DFT results

Crystal  Symmetry  Theory  Result
CsW3O9  P6/mmm  r²SCAN  E$_f$ -2.40 eV/atom
LuRh$_2$Sb  Fm$\bar{3}$m  r²SCAN  total magnetic moment per atom 0.00 μB per atom